gaseous TiH(NHMe)3⁻, doublet, anion of: hydridotris(methylamido)titanium; ωB97X-D3(BJ); lowest Hirshfeld spin population on one methylamido ligand 0.02; highest Hirshfeld spin population on one methylamido ligand 0.03